First-principles data

| Formula | Case | Method | Remark | Result |
|---|---|---|---|---|
| Cu (111), bare | tricarbonyl(trimethylenemethane)ruthenium adsorbed on a full inhibitor layer of CF3COOH (bound by CF3COOH → C2O2F3* + ½ H2; 6.1 per nm²), less one molecule per cell,, 1.48 nm² surface unit cell, gas-phase pressure of 10 Pa | transition-state theory on r2SCAN+rVV10 | not checked against measurements; with estimated vibrations | log10 of the equilibrium fractional coverage by the intact molecule, ignoring reactions (250 °C) -8.1 |
| amorphous Si₃N₄ film surface with NH₂ and NH site densities of 4.3 and 4.3 nm⁻², respectively | acetic acid adsorbed, 1.16 nm² surface unit cell, gas-phase pressure of 10 Pa | transition-state theory on rev-vdW-DF2//r2SCAN+rVV10 | not checked against measurements; one patch of a glass that a learned potential made; the slab has a lower form | log10 of the equilibrium fractional coverage by the intact molecule, ignoring reactions (250 °C) -5.4 |
| amorphous SiO2 with 4.1 OH per nm² | RuO4 adsorbed on a full inhibitor layer of butyl(dimethylamino)dimethylsilane (bound by SiMe2(nBu)(NMe2) + H* → SiC6H15* + C2H7N; 2.1 per nm²), less one molecule per cell,, 1.45 nm² cell, gas at 10 Pa | transition-state theory on r2SCAN+rVV10 | not checked against measurements; one patch of a glass that a learned potential made; the slab has a lower form; with estimated vibrations | log10 of the equilibrium fractional coverage by the intact molecule, ignoring reactions (250 °C) -6.9 |
| wurtzite CoO(0001) with 5.7 bridging OH per nm² (a model of cobalt's native oxide) | MoCl5 adsorbed, 1.40 nm² cell, gas at 10 Pa | transition-state theory on HSE06-D3(BJ)//r2SCAN+rVV10 | not checked against measurements; includes a rearrangement of the surface | log10 of the equilibrium fractional coverage by the intact molecule, ignoring reactions (250 °C) 0.0 |
| TiN(111) covered by a complete O layer continuing the N sublattice, with H on one third of the O atoms | trimethoxy(propyl)silane adsorbed, 0.93 nm² surface unit cell, gas-phase pressure of 10 Pa | transition-state theory on rev-vdW-DF2//r2SCAN+rVV10 | not checked against measurements; includes a surface proton's move | log10 of the equilibrium fractional coverage by the intact molecule, ignoring reactions (250 °C) -4.8 |
| bare Mo(110) | bis(ethylcyclopentadienyl)ruthenium adsorbed on a full inhibitor layer of aniline (bound by aniline → C6H6N* + ½ H2; 2.6 per nm²), 1.54 nm² cell, gas at 10 Pa | transition-state theory on r2SCAN+rVV10 | not checked against measurements; with estimated vibrations | log10 of the equilibrium fractional coverage by the intact molecule, ignoring reactions (250 °C) -7.4 |
| hydroxylated monoclinic ZrO₂(1̄11) facet bearing 4.5 bridging OH groups per square nanometer | MoO2Br2 adsorbed, 1.33 nm² surface unit cell, gas-phase pressure of 10 Pa | transition-state theory on HSE06-D3(BJ)//r2SCAN+rVV10 | not checked against measurements; includes a rearrangement of the surface; the adsorbed molecule has a nearly broken bond | log10 of the equilibrium fractional coverage by the intact molecule, ignoring reactions (250 °C) 0.0 |
| W (110), bare | ZrCl4 adsorbed on a full inhibitor layer of aniline (bound by aniline → C6H6N* + ½ H2; 2.0 per nm²), less one molecule per cell,, 1.48 nm² surface unit cell, gas-phase pressure of 10 Pa | transition-state theory on optB88-vdW//r2SCAN+rVV10 | not checked against measurements; with estimated vibrations | log10 of the equilibrium fractional coverage by the intact molecule, ignoring reactions (250 °C) 0.0 |
| a-Al₂O₃ (7.2 OH/nm²) | WCl5 adsorbed on a full inhibitor layer of bis(dimethylamino)dimethylsilane (bound by SiMe2(NMe2)2 + H* → SiC4H12N* + C2H7N; 1.8 per nm²), 1.11 nm² surface unit cell, gas-phase pressure of 10 Pa | transition-state theory on optB88-vdW//r2SCAN+rVV10 | not checked against measurements; it binds more strongly between the inhibitors; one patch of a glass that a learned potential made; rates may be too high at low temperature; the slab has a lower form; with estimated vibrations | log10 of the equilibrium fractional coverage by the intact molecule, ignoring reactions (400 °C) -7.4 |
| bare Ru(0001) | (cyclopentadienyl)trimethoxohafnium adsorbed on a full inhibitor layer of butanethiol (bound by BuSH → C4H9S* + ½ H2; 5.7 per nm²), 1.57 nm² cell, gas at 10 Pa | transition-state theory on optB88-vdW//r2SCAN+rVV10 | not checked against measurements; with estimated vibrations | log10 of the equilibrium fractional coverage by the intact molecule, ignoring reactions (250 °C) -8.5 |
| a-HfO₂ (6.7 OH/nm²) | TiCl4 adsorbed, 1.19 nm² surface unit cell, gas-phase pressure of 10 Pa | transition-state theory on ωB97M-V//r2SCAN+rVV10 | not checked against measurements; includes a surface proton's move; one patch of a glass that a learned potential made; the adsorbed molecule has a nearly broken bond | log10 of the equilibrium fractional coverage by the intact molecule, ignoring reactions (250 °C) 0.0 |
| a-TiO₂ (4.1 OH/nm²) | tetrakis(dimethylamido)hafnium adsorbed on a full inhibitor layer of 3-hexyne (bound by hexyne + H* → C6H11*; 2.7 per nm²), less one molecule per cell,, 1.46 nm² surface unit cell, gas-phase pressure of 10 Pa | transition-state theory on optB88-vdW//r2SCAN+rVV10 | not checked against measurements; it binds more strongly between the inhibitors; one patch of a glass that a learned potential made; rates may be too high at low temperature; with estimated vibrations | log10 of the equilibrium fractional coverage by the intact molecule, ignoring reactions (250 °C) -5.2 |
| amorphous Si2N2O with 1.7 NH2, 3.4 OH and 3.4 NH per nm² | SnCl4 adsorbed, 1.18 nm² cell, gas at 10 Pa | transition-state theory on optB88-vdW//r2SCAN+rVV10 | not checked against measurements; one patch of a glass that a learned potential made; the slab has a lower form | log10 of the equilibrium fractional coverage by the intact molecule, ignoring reactions (250 °C) -3.1 |
| dimerized Si(100)-(2×1) slab bearing one OH per dimer along one side of the row and one H per dimer along the other | bis(ethylcyclopentadienyl)ruthenium adsorbed on a full inhibitor layer of (dimethylamino)trimethylsilane (bound by SiMe3(NMe2) + H* → SiC3H9* + C2H7N; 3.4 per nm²), 1.18 nm² surface unit cell, gas-phase pressure of 10 Pa | transition-state theory on r2SCAN+rVV10 | not checked against measurements; crowded by its periodic images; with estimated vibrations | log10 of the equilibrium fractional coverage by the intact molecule, ignoring reactions (250 °C) -8.8 |